crystal, symmetry, system, theory, remark, result
β-LiGaO2 (100), -, 5.4-Å-thick slab, DFT-HSE06, -, ionisation energy 7.13 eV
tetragonal Sr2ZrTiO6, P4mm, -, RPBE, doubtful: it includes the strain energy of another functional's geometry, formation energy -2.99 eV/atom
trigonal KAlMo2O8 (10-10), P-3m1, 4.9-Å-thick slab, DFT-PBE, -, average nearest-neighbor distance 1.804 angstrom; distance between the top and bottom atomic planes of the slab 6.904 angstrom; closest atom–atom distance 1.680 angstrom
monoclinic ordered Sc0.5Al0.5N (010), Cm, 10.2-Å-thick slab, DFT-PBEsol, -, ionisation energy 3.99 eV
Sn3WS4Se4, P-6m2, -, rVV10, -, formation energy -0.18 eV/atom
orthorhombic ordered Hf0.5Ti0.5O2, Pmc21, "Ti_{Hf}^{0}, supercell size: 24 atoms, reference: pure elements", MS2, doubtful: it includes the strain energy of another functional's geometry, formation energy 0.56 eV
rhombohedral LiAgReI6, R3, "two-dimensional (2D) nanosheet, 1 monolayer", rev-vdW-DF2, -, EA 5.44 eV
orthorhombic Zr2TiN3, Immm, -, MACE-MPA-0 (machine-learned potential), -, bulk elastic modulus 247 GPa
Pt3TeSe5, Cm, "neutral Te-on-Se antisite (site 3 of 5), 27-atom cell, from the pure elements", PET-MAD-S 1.6 (machine-learned potential), doubtful: it includes the strain energy of another functional's geometry, formation energy 0.36 eV
delta-MoN, P63mc, "N_{i}^{0}, in the nitrogen-rich limit, using a cell of 32 atoms", DFT-PBEsol, -, formation energy 6.97 eV
monoclinic MgHgZn3S5, Cm, "Hg_{Zn}^{0} (site 1 of 3), calculated in a cell of 30 atoms", HSE06@PBE, -, calculated maximum gap around the Fermi energy 1.941 eV; calculated energy separation between the highest filled and lowest empty states 1.941 eV
monoclinic ordered Ga0.25Al0.75As, Cc, -, DFT-PBEsol, -, formation energy -0.40 eV/atom
monoclinic ordered W0.5Mo0.5S2, Cm, "two-dimensional (2D) nanosheet, 2 ML", PBE+D3(BJ), -, average nearest-neighbor distance 2.403 angstrom; separation of the outermost nuclei along the surface normal 9.188 angstrom; average interlayer distance d 6.046 angstrom
1T-Nb2CS2, P-3m1, "two-dimensional (2D) nanosheet, 2 ML", PBE+D3(BJ), -, density of states within about 0.2 eV of the Fermi energy 0.285 states/eV per atom
trigonal ordered Mg0.5Cd0.5Te, P3m1, -, HSEsol, -, calculated maximum gap around the Fermi energy 2.062 eV; calculated energy separation between the highest filled and lowest empty states 2.062 eV
hexagonal Zr2RuC, P63/mmc, "Ru_{i}^{0}, calculated in a cell of 32 atoms", DFT-PBEsol, -, density of states within about 0.4 eV of the Fermi energy 0.630 states/eV per atom